CoCu$_{2}$Al$_{3}$ [No. 42], at 5 GPa; DFT-PBEsol; longest Co–neighbour distance in the first coordination sphere: 3.054 Å; ΔV/V: -4.303 %
FeCo$_{7}$ [No. 35], +1% uniaxial strain along [010]; DFT-PBE; longest Co–neighbour distance in the first coordination sphere: 2.542 Å; mean ε$_{trans}$: -0.214 %
CoPtNi$_{2}$Si$_{4}$ [No. 6], -1.2% biaxial strain in the (001) plane; DFT-r2SCAN; longest Co–neighbour distance in the first coordination sphere: 2.821 Å; ε$_{zz}$ (z normal to the (001) plane): 1.031 %
WMoCo$_{2}$Al$_{4}$ [No. 25], -1% biaxial strain in the (001) plane; DFT-PBE (remark: not the ground state); longest Co–neighbour distance in the first coordination sphere: 2.957 Å; ε$_{zz}$ (z normal to the (001) plane): 0.929 %
Co$_{5}$Pd$_{3}$Si$_{2}$Ge$_{2}$ [No. 25]; DFT-PBE; longest Co–neighbour distance in the first coordination sphere: 2.827 Å
Co$_{3}$NiSi$_{8}$ [No. 12], +2.4% biaxial strain in the (100) plane; DFT-PBE; longest Co–neighbour distance in the first coordination sphere: 2.362 Å; ε$_{zz}$ (z normal to the (100) plane): -1.665 %
Mn$_{2}$CoNi [No. 47]; DFT-PBE; longest Co–neighbour distance in the first coordination sphere: 2.515 Å
Co$_{2}$Ag$_{3}$Cu [No. 10], at 4.5 GPa; DFT-PBEsol; longest Co–neighbour distance in the first coordination sphere: 2.788 Å; ΔV/V: -2.948 %
orthorhombic CoSb$_{2}$, -2% biaxial strain in the (010) plane; DFT-PBEsol; longest Co–neighbour distance in the first coordination sphere: 2.508 Å; ε$_{zz}$ (z normal to the (010) plane): 0.871 %
MnFe$_{2}$CoNi$_{8}$ [No. 25]; DFT-PBE; longest Co–neighbour distance in the first coordination sphere: 2.553 Å
Fe$_{5}$CoNi$_{2}$B$_{8}$ [No. 6], +1% uniaxial strain along [100]; DFT-PBEsol; longest Co–neighbour distance in the first coordination sphere: 2.122 Å; mean ε$_{trans}$: -0.341 %
FeCoPtNi [No. 6], -2.25% uniaxial strain along [100]; DFT-PBEsol; longest Co–neighbour distance in the first coordination sphere: 2.951 Å
CoCrGe$_{2}$ [No. 4], -3% uniaxial strain along [001]; DFT-PBE; longest Co–neighbour distance in the first coordination sphere: 2.975 Å; mean ε$_{trans}$: 0.972 %
RhCo$_{3}$ [No. 25], +3% uniaxial strain along [001]; DFT-PBE; longest Co–neighbour distance in the first coordination sphere: 2.709 Å; mean ε$_{trans}$: -0.828 %
Fe$_{7}$Co$_{6}$Ni [No. 10], -1% biaxial strain in the (001) plane; DFT-PBE; longest Co–neighbour distance in the first coordination sphere: 2.474 Å; ε$_{zz}$ (z normal to the (001) plane): 1.218 %
CoV2Se4 [C2/m], +2% uniaxial strain along [100]; DFT-r2SCAN; longest Co–neighbour distance in the first coordination sphere: 2.472 Å; mean ε$_{trans}$: -0.380 %
WCo$_{7}$ [No. 25], +0.5% biaxial strain in the (100) plane; DFT-PBE; longest Co–neighbour distance in the first coordination sphere: 2.657 Å; ε$_{zz}$ (z normal to the (100) plane): -0.406 %
CoCu$_{3}$Al$_{3}$ [No. 44], +0.75% biaxial strain in the (100) plane; DFT-PBEsol; longest Co–neighbour distance in the first coordination sphere: 2.757 Å
Co4NiSi10 [Immm], +1.6% biaxial strain in the (001) plane; DFT-r2SCAN; longest Co–neighbour distance in the first coordination sphere: 2.328 Å; ε$_{zz}$ (z normal to the (001) plane): -1.428 %
RuCo$_{11}$ [No. 25], -2% biaxial strain in the (001) plane; DFT-PBE; longest Co–neighbour distance in the first coordination sphere: 2.572 Å; ε$_{zz}$ (z normal to the (001) plane): 1.594 %
CoAl$_{5}$ [No. 10], -1% biaxial strain in the (001) plane; DFT-PBE; longest Co–neighbour distance in the first coordination sphere: 2.810 Å; ε$_{zz}$ (z normal to the (001) plane): 0.897 %
FeCo$_{2}$NiB$_{4}$ [No. 6], -2% biaxial strain in the (010) plane; DFT (LDA); longest Co–neighbour distance in the first coordination sphere: 2.126 Å; ε$_{zz}$ (z normal to the (010) plane): 1.982 %
KNaCo4Se4 [C2/m], -1.5% biaxial strain in the (001) plane; DFT-PBE; longest Co–neighbour distance in the first coordination sphere: 2.365 Å; ε$_{zz}$ (z normal to the (001) plane): 1.023 %
LiCoPO$_{4}$ [No. 62]; DFT-PBE; longest Co–neighbour distance in the first coordination sphere: 2.307 Å